We ran PBEsol ΔSCF on r²SCAN+rVV10 geometries on a V atom (in C3H8O2V; bonded to 2 O and H, and to O of the surface) of the adsorbed product of the step O-VO(OiPr)2* → O-VHO(OiPr)* + Me2C=O (earlier: VO(OiPr)3 binds at O-H and loses OiPr as iPrOH) on α-cristobalite SiO2(101) with 4.9 single silanols per nm² (coverage 0.61 per nm²) (remark: its lab check passed, but had no case like this; its calibration, in a metal, may not carry over; the product may have lower forms; less sure, as electrons probably drifted into a level that the hole pulls down; less sure for a transition metal in a compound) and found that its core-level V 2p3/2 binding energy (from the vacuum level of the adsorbate-free surface, calibrated to one measured line) is 522.14 eV.